DFT results

Q: What does PBE give for SiGeC₆ (P-4m2) (1 + 1 superlattice)?
A: The density ρ is 4.275 g/cm^3, the mean distance to the closest neighbouring atom is 1.711 Å, the length of lattice vector a is 2.832 Å, the lattice parameter c is 8.367 Å, the average distance from Ge to its 4 nearest neighbors is 1.909 Å and the average distance from Si to its 4 nearest neighbors is 1.840 Å.

Q: What does PBE give for InAlCu₂O₄ (P3m1) (2 + 2 superlattice)?
A: The density ρ is 5.435 g/cm^3, the mean distance to the closest neighbouring atom is 1.953 Å, the length of lattice vector a is 3.240 Å, the lattice parameter c is 22.37 Å, the average distance from In to its 4 nearest neighbors is 2.246 Å and the average distance from Al to its 4 nearest neighbors is 1.876 Å.

Task: estimate the PBE result for Na6ZnAlSn (Cm) (1 + 1 superlattice).
Answer: density ρ 2.250 g/cm^3, mean distance to the closest neighbouring atom 2.970 Å, length of lattice vector a 9.486 Å, lattice parameter b 5.481 Å, lattice parameter c 10.41 Å and conventional-cell β 107.8 deg

Task: estimate the PBEsol result for NbYN₂Se (P-6m2).
Answer: density ρ 6.270 g/cm^3, mean distance to the closest neighbouring atom 2.211 Å, length of lattice vector a 3.663 Å, lattice parameter c 13.17 Å and average distance from Se to its 6 nearest neighbors 2.905 Å

Q: What does PBE give for CoCuP4 (P-1)?
A: The density ρ is 4.651 g/cm^3, the mean distance to the closest neighbouring atom is 2.219 Å, the length of lattice vector a is 3.375 Å, the lattice parameter b is 4.854 Å, the lattice parameter c is 5.667 Å and the average distance from P to its 4 nearest neighbors is 2.259 Å.

Q: What does PBE give for CuAu-ordered Ga₂AsP (P-4m2) (1 + 1 superlattice)?
A: The density ρ is 4.580 g/cm^3, the mean distance to the closest neighbouring atom is 2.421 Å, the length of lattice vector a is 3.976 Å, the lattice parameter c is 5.627 Å, the average distance from P to its 4 nearest neighbors is 2.406 Å and the average distance from As to its 4 nearest neighbors is 2.466 Å.

Q: What does PBE give for Co₂Mn₂SbAs (P-4m2) (1 + 1 superlattice)?
A: The density ρ is 7.658 g/cm^3, the mean distance to the closest neighbouring atom is 2.441 Å, the length of lattice vector a is 4.017 Å, the lattice parameter c is 5.702 Å, the average distance from Sb to its 4 nearest neighbors is 2.539 Å and the average distance from As to its 4 nearest neighbors is 2.392 Å.

Task: estimate the PBE+D3(BJ) result for VGeSe₄ (P-3m1) (2 + 2 superlattice).
Answer: density ρ 5.900 g/cm^3, mean distance to the closest neighbouring atom 2.526 Å, length of lattice vector a 3.506 Å, lattice parameter c 23.24 Å, average distance from V to its 6 nearest neighbors 2.514 Å and average distance from Ge to its 6 nearest neighbors 2.539 Å

Task: estimate the PBE result for NiCoGeSi (Pmn2₁) (2 + 2 superlattice).
Answer: density ρ 7.132 g/cm^3, mean distance to the closest neighbouring atom 2.311 Å, length of lattice vector a 3.180 Å, lattice parameter b 10.82 Å, lattice parameter c 5.908 Å and average distance from Ni to its 10 nearest neighbors 2.560 Å

Q: What does PBEsol give for Ag2MnCoO4 (P-6m2) (2 + 2 superlattice)?
A: The density ρ is 7.445 g/cm^3, the mean distance to the closest neighbouring atom is 1.972 Å, the length of lattice vector a is 2.834 Å, the lattice parameter c is 25.24 Å, the average distance from Co to its 6 nearest neighbors is 1.892 Å and the average distance from Mn to its 6 nearest neighbors is 1.927 Å.

Q: What does LDA give for Al₈Ni₃Co (C2/m)?
A: The density ρ is 4.309 g/cm^3, the mean distance to the closest neighbouring atom is 2.403 Å, the length of lattice vector a is 13.09 Å, the lattice parameter b is 3.946 Å, the lattice parameter c is 6.832 Å and the conventional-cell β is 100.0 deg.

Task: estimate the r²SCAN+D3(BJ) result for W₄S₄Se₃Te (Pm).
Answer: density ρ 8.572 g/cm^3, mean distance to the closest neighbouring atom 2.463 Å, length of lattice vector a 5.631 Å, lattice parameter b 3.259 Å, lattice parameter c 12.96 Å and conventional-cell β 90.38 deg

Task: estimate the PBE result for Ni₇Si₄ (P-6m2).
Answer: density ρ 6.824 g/cm^3, mean distance to the closest neighbouring atom 2.317 Å, length of lattice vector a 3.863 Å, lattice parameter c 9.853 Å and average distance from Si to its 8 nearest neighbors 2.443 Å

Q: What does PBEsol give for TaBiSr₂O₆ (Amm2)?
A: The density ρ is 4.781 g/cm^3, the mean distance to the closest neighbouring atom is 2.028 Å, the length of lattice vector a is 7.686 Å, the lattice parameter b is 6.110 Å, the lattice parameter c is 9.780 Å and the average distance from Sr to its 3 nearest neighbors is 2.455 Å.

Q: What does PBEsol give for FeNiB2 (P21/c) (2 + 2 superlattice)?
A: The density ρ is 7.343 g/cm^3, the mean distance to the closest neighbouring atom is 1.943 Å, the length of lattice vector a is 6.045 Å, the lattice parameter b is 3.901 Å, the lattice parameter c is 5.222 Å and the conventional-cell β is 90.20 deg.

Task: estimate the PBE result for IrCu (P4/mmm) (3 + 3 superlattice).
Answer: density ρ 15.92 g/cm^3, mean distance to the closest neighbouring atom 2.604 Å, length of lattice vector a 2.732 Å, lattice parameter c 10.72 Å, average distance from Ir to its 12 nearest neighbors 2.704 Å and average distance from Cu to its 12 nearest neighbors 2.628 Å